- Ti on Si's site near the interface of SiO2 on Si0.75Ge0.25(001) strained to Si, d = 1.3 Å from interface 1 into a-SiO₂, local coordination 4 × O: HSE06 (remark: one site in one model; shallow levels aren't counted) q (E_VBM ≤ EF ≤ E_CBM, Si₀.₇₅Ge₀.₂₅) 0.00 e
- Ga on Si's site near the interface of pseudomorphic Si0.75Ge0.25 on Si(001), 2.1 Å from interface 1 on the Si₀.₇₅Ge₀.₂₅ side, site with 4 Si neighbors: HISS (remark: one site in one model; shallow levels aren't counted) q (E_VBM ≤ EF ≤ E_CBM, Si₀.₇₅Ge₀.₂₅) -1 e
- substitutional B on the Si sublattice with added H, near the interface of HfO₂/SiO₂ on Si₀.₇₅Ge₀.₂₅(001) with the in-plane lattice constant of Si, 7.3 Å from interface 1 into the Si₀.₇₅Ge₀.₂₅, whose upper (001) face abuts SiO₂: r²SCAN (remark: one site in one model; shallow levels aren't counted) q (E_VBM ≤ EF ≤ E_CBM, Si₀.₇₅Ge₀.₂₅) 0.00 e